Calculated properties

rhombohedral Bi2Se3, phosphorus interstitial (P(i)) | DFT-HSE06 (remark: a lower state may be missing; a charge may not be stable; a further charge may be stable; this method missed its lab check) | most positive stable charge state: 5 e | lowest value of q among the stable charge states: -1 e
hexagonal MoSi2, gold interstitial (Au(i)) | r2SCAN with HSE06 band edges (remark: a lower state may be missing; a charge may not be stable; a further charge may be stable; this method missed its lab check) | most positive stable charge state: 1 e | lowest value of q among the stable charge states: -1 e
monoclinic As2Se3 (P21/c), interstitial Ni | DFT-HSE06 (remark: a lower state may be missing; a further charge may be stable; this method missed its lab check) | most positive stable charge state: 2 e
ordered Mg0.25Zn0.75Se (P-43m), substitutional tungsten impurity at the zinc site (WZn), ordered phase of the alloy | DD-RSH-CAM | most positive stable charge state: 2 e | lowest value of q among the stable charge states: -1 e
luzonite Ga3AlAs4 (P-43m), Ge on Al's site, an ordered alloy | r2SCAN with HSE06 band edges (remark: this method missed its lab check) | most positive stable charge state: 1 e | lowest value of q among the stable charge states: 0.00 e
zinc-blende GaSb (F-43m), Ir on Ga's site | r2SCAN+rVV10 with HSE06 band edges | most positive stable charge state: 1 e | lowest value of q among the stable charge states: -1 e
ordered Mg0.5Zn0.5O (Pmc21), substitutional phosphorus impurity at the oxygen site (PO), ordered alloy, substitution at a 2a site surrounded by 2 magnesium and 2 zinc atoms, on average 1.98 Å away | r2SCAN with HSE06 band edges (remark: a charge may not be stable; a further charge may be stable; this method missed its lab check) | most positive stable charge state: 7 e
adatom of Ti on free-standing puckered monolayer SnSe | dielectric-dependent range-separated hybrid r2SCAN (remark: a further charge may be stable) | maximum stable charge state: 2 e | smallest stable q (signed): -2 e
ordered AlSb0.125As0.875 (F-43m), substitutional carbon impurity at the arsenic site (CAs), ordered alloy, 24g site, 4 Al neighbours at a mean 2.47 Å | r2SCAN with HSE06 band edges (remark: this method missed its lab check) | most positive stable charge state: 0.00 e | lowest value of q among the stable charge states: -1 e
orthorhombic Sb2Se3, nitrogen interstitial (N(i)) | DD-RSH-CAM (remark: a lower state may be missing; a further charge may be stable; this method missed its lab check) | most positive stable charge state: 3 e | lowest value of q among the stable charge states: -3 e
rutile GeO2, substitutional palladium impurity at the germanium site (PdGe) | r2SCAN with HSE06 band edges | most positive stable charge state: 0.00 e | lowest value of q among the stable charge states: -1 e
ordered Mg0.75Cd0.25Te (P-43m), substitutional antimony impurity at the tellurium site (SbTe), ordered phase of the alloy | r2SCAN+rVV10 with HSE06 band edges (remark: a charge may not be stable; this method missed its lab check) | most positive stable charge state: 3 e
ordered In0.25Al0.75As (P-43m), substitutional phosphorus impurity at the aluminum site (PAl), ordered phase of the alloy | r2SCAN with HSE06 band edges | most positive stable charge state: 2 e
ordered GeSe0.25S0.75 (P-1), substitutional arsenic impurity at the germanium site (AsGe), ordered alloy, Wyckoff 2i, site coordination 2 S + 1 Se, d_avg = 2.47 Å | DFT-HSE06 (remark: this method missed its lab check) | most positive stable charge state: 1 e | lowest value of q among the stable charge states: -1 e
ordered In0.25Al0.75P (P-43m), substitutional molybdenum impurity at the indium site (MoIn), ordered phase of the alloy | DD-RSH-CAM | most positive stable charge state: 1 e | lowest value of q among the stable charge states: -1 e
YAG (Y3Al5O12) (Ia-3d), substitutional iridium impurity at the yttrium site (IrY) | DD-RSH-CAM (remark: a charge may not be stable; the carriers may be the host's own) | most positive stable charge state: 4 e